| Formula | Case | Method | Remark | Mixing enthalpy ΔH_mix with respect to Fe₂SSe and Fe₂STe in the same 2D structure [meV/atom] |
|---|---|---|---|---|
| Fe₄S₂TeSe | two-dimensional structure | DFT-PBE | doubtful: the cell and its end members may not have kept one structure | -0.95 |
| Fe8S4TeSe3 | sheet | SevenNet-0 (machine-learned potential) | doubtful: the cell and its end members may not have kept one structure | 0.56 |